Calculations on Ge_Ga in rhombohedral ZnInGaO₄ [R3m, #160] (ordered model, charge +1, no free-carrier scattering, 1e20 defects/cm³, 300 K, relaxation-time approximation) with HSE06 (partly with r2SCAN force constants) + T-matrix and Boltzmann transport (remark: the same calculation in r2SCAN missed its lab check on dopants that give free carriers; the defect's scattering is probably a little low; the real, disordered material conducts heat much less well) yield a phonon mean free path (MFP) at which cumulative κ reaches 50% of the total of 150 nm.